Simulation summary

cubic MoRu in Pm-3m, no. 221 by MS0 => D(E) averaged from about 0.2 eV below to about 0.2 eV above E_F 1.312 states/eV per atom, average electron speed at the Fermi level 4.688 10⁵ m/s, spin polarisation of the electronic states near the Fermi level 23.91 %, largest atomic spin magnetic moment 0.563 Bohr magnetons
rhombohedral Al2B3P2Sb3 in R3m, no. 160 by HSE06 => m_e* 0.34 m0
trigonal N5Nb2TiV2 in P3m1, no. 156 by PET-OMAD-S (machine-learned potential) => ΔE_f -1.39 eV atom⁻¹
orthorhombic AtH4N in Imm2, no. 44 by LDA+SOC (remark: doubtful: it includes the strain energy of another functional's geometry) => ΔE_f -0.50 eV atom⁻¹
Ge9C in R3m by LDA => D(E) averaged from about 0.2 eV below to about 0.2 eV above E_F 0.074 states/eV per atom
Rh2ZnIn in P4/mmm by r2SCAN => lattice parameter a 3.105 angstrom, cell parameter along the c axis 6.155 angstrom, mass density 10.80 g/cm³, mean nearest-neighbour (NN) spacing 2.654 angstrom
hexagonal InNi in P6/mmm, no. 191, using the CuIn cell parameters by r2SCAN => D(E) averaged from about 0.2 eV below to about 0.2 eV above E_F 0.501 states/eV per atom, largest atomic spin magnetic moment 0.000 Bohr magnetons, direction-averaged Drude plasma frequency 4.879 eV, unscreened plasma energy in the basal plane 2.724 eV, Drude ħω_p (c-axis component) 7.521 eV, directionally averaged resistivity–mean free path product 14.33 10⁻¹⁶ Ω m²
hexagonal BaCCdF2O3 in P63/m, no. 176 by SevenNet-0 (machine-learned potential) (remark: without LO-TO splitting) => highest phonon wavenumber at q = 0 (without LO–TO splitting) 1408 cm-1
tetragonal CdLiPTe4 in I-4, no. 82, -0.8% uniaxial strain parallel to [110] by HSE06 => volume 34.2 Å3/atom
orthorhombic InMg4Pd2Sr in Immm, no. 71 by SevenNet-0 (machine-learned potential) => elastic-constant Debye temperature T_D 218.4 K
tetragonal As4GeMg2Si in I-4, no. 82 by PBEsol => elastic-constant Debye temperature T_D 297.7 K
cubic CdPd in Pm-3m, no. 221, using the PdIn cell parameters by r2SCAN (remark: doubtful) => average electron speed at the Fermi level 8.220 10⁵ m/s